Calculated properties

| Formula | Space group | Case | Theory | Remark | Result |
|---|---|---|---|---|---|
| IrO2 | P42/mnm | Al on Ir's site, rich limits set by the pure elements or spontaneous vacancies, ignoring other compounds | optB86b-vdW on r²SCAN geometries | not checked against measurements | solution energy (Ir-rich, Al from bulk Al) -5.67 eV; solution energy (O-rich, Al from bulk Al) -8.50 eV |
| 4H-SiC | - | complex of a silicon vacancy and a carbon vacancy, 4H polytype, charge -2, on the Si site with 4 C at 1.88 to 1.89 Å and the C site with 4 Si at 1.88 to 1.90 Å, atom: C with 3 Si at 1.77 to 1.79 Å, 2.1 Å from the defect | r²SCAN | the vacancy's electrons may be shared out unevenly | Bader charge of C (ground state) -2.62 e; change in the Bader charge of C (from the perfect crystal) 0.11 e |
| a-HfSiO₄ | - | one He atom, min.-energy site, 1 cell, d(center–nearest atom) = 2.7 Å in pristine glass, min. contact d(He···O) = 2.72 Å | PBE0-D3(BJ) on r²SCAN+rVV10 geometries | not checked against measurements; a learned potential made the glass | solution energy (from the free gas, negative if bound) -0.03 eV |
| amorphous In-Zn-O with In:Zn = 1:1 | - | In atom (bonded to 5 O; 3.97 Å from the defect) at interstitial H (charge -1; as H on metal; nearest metals Zn at 1.7 Å, Zn at 1.8 Å, In at 2.2 Å, Zn at 3.3 Å and Zn at 3.3 Å) | LAK on r²SCAN geometries | such values missed their lab check, which had only other elements; a learned potential made the glass; usually not the lowest form at this charge; includes a lasting rearrangement of the glass | quadrupole coupling C_Q of ¹¹⁵In -104 MHz |
| clean (0001) facet of Co | - | reaction Ru(tmm)(CO)3 → C7H5O3Ru* + H* (by C-H scission; Ru(tmm)(CO)3 = tricarbonyl(trimethylenemethane)ruthenium), in-plane cell area 0.84 nm² | r²SCAN+rVV10 | this method missed its lab check on barriers | transition-state energy (relative to the separated reactants) -2.39 eV |
| amorphous HfO₂ surface with an OH density of 6.7 nm⁻² | - | reaction O-H* + Hf(NMe2)4 → O-Hf(NMe2)3* + HNMe2 (Hf(NMe2)4 = tetrakis(dimethylamido)hafnium) at a full inhibitor layer of butanethiol (bound by BuSH + OH* → C4H9S* + H2O; 3.3 per nm²), less one molecule per cell,, in-plane cell area 1.19 nm² | optB88-vdW//r²SCAN+rVV10 | not checked against measurements; one patch of a glass that a learned potential made; the separated products may be too high | reaction energy (from the separated reactants to the separated products) -1.68 eV |
| layered Ruddlesden-Popper perovskite Ca₂ZrO₄ | - | Pbca phase, (001) film at a biaxial misfit strain of 0%, ideal RP parent-cell axes with a ≤ b | PBEsol on r²SCAN+rVV10 geometries | this method missed its lab check | optical permittivity along a 4.21; optical permittivity along b 4.21; optical permittivity along c 4.10 |
| amorphous In-Ga-O with In:Ga = 1:1 | - | Ga atom (bonded to 4 O; 2.35 Å from the defect) at interstitial H (charge -1; as a hydroxyl; nearest metals Ga at 2.4 Å, Ga at 2.5 Å, In at 2.7 Å, In at 2.7 Å and Ga at 2.7 Å) | r²SCAN | not checked against measurements; a learned potential made the glass; metals trap two of the electrons, and in HSE06 such forms are almost never as stable as charge +1; includes a lasting rearrangement of the glass; without the cell's charged background, about 0.2 eV higher per unit of positive charge; with the core hole its sign may differ | initial-state Ga 1s binding-energy shift (relative to its element's mean in the defect-free film) 0.30 eV; initial-state Ga 1s binding-energy shift (relative to the same atom without the defect) 0.18 eV |
| anatase (TiO₂) | - | hafnium on the titanium site, each chemical potential set to the energy per atom of the pure element | HSE06 | a hybrid suits this metal reservoir poorly; not checked against measurements | formation energy with Fermi level in mid gap -0.95 eV; most stable charge with Fermi level in mid gap 0.00 e; formation energy with Fermi level at valence band top (charge 0) -0.95 eV |
| NiSi2 | Fm-3m | Ni vacancy | RPBE + dilute-defect thermodynamics | the same calculation in r2SCAN missed its lab check on diffusion in compounds; which defect holds an off-stoichiometry is unsure | effective (Arrhenius) formation energy at 300 °C (stoichiometric crystal) 0.76 eV; effective (Arrhenius) formation energy at 300 °C (0.2 at.% excess Ni) 1.39 eV; effective (Arrhenius) formation energy at 300 °C (0.2 at.% excess Si) 0.07 eV |
| amorphous Si₃N₄, surface groups: 4.3 NH₂/nm² + 4.3 NH/nm² | - | reaction [C5H7O2]* + Mo(PhEt)2 → [C5H7O2]Mo(PhEt)* + PhEt (Mo(PhEt)2 = bis(ethylbenzene)molybdenum) at a full inhibitor layer of acetylacetone (enol) (bound by Hacac + NH2* → C5H7O2* + NH3; 3.4 per nm²), less one molecule per cell,, in-plane cell area 1.16 nm² | rev-vdW-DF2//r²SCAN+rVV10 | not checked against measurements; from a constrained structure, not a true saddle; its edge-sharing tetrahedra may be unusually reactive; one patch of a glass that a learned potential made; the slab has a lower form; the top may be a constrained point on the way into the layer | transition-state energy (relative to the separated reactants) 0.48 eV |
| AlScAg₂ | Fm3̄m, no. 225 | - | HSE06 | not checked against measurements | Fermi surface area summed over both spins 20.7 Å⁻²; mean Fermi velocity 7.74 ×10⁵ m/s; density of states at the Fermi level 0.320 states/(eV atom) |